Calculated properties

Formula & Case & Theory & Remark & Position of the +2/+1 charge transition level relative to the valence-band maximum of 4H-SiC [eV] & (+2/+1) level below E$_C$ of 4H-SiC [eV] & (+2/+1) charge transition level above the a-SiO$_2$ VBM [eV] & Thermodynamic transition level (+2/+1), energy below the conduction band minimum of amorphous SiO$_2$ [eV] \\
\hline
O vacancy near the interface of SiO$_2$ with the polar basal-plane faces of 4H-SiC, model 3 & 3.8 Å into the a-SiO$_2$ from interface 1, (0001) Si face of 4H-SiC in contact with SiO$_2$, bonded to 2 Si & hybrid DFT (HSE06) & one site in one model; a metastable level; includes a wider rearrangement of the stack; the carrier is trapped on other atoms nearby; its rebonding leaves an atom further out short of a bond; not converged with the cell's size; this method missed its lab check & 1.71 & 1.42 & 4.34 & 3.13 \\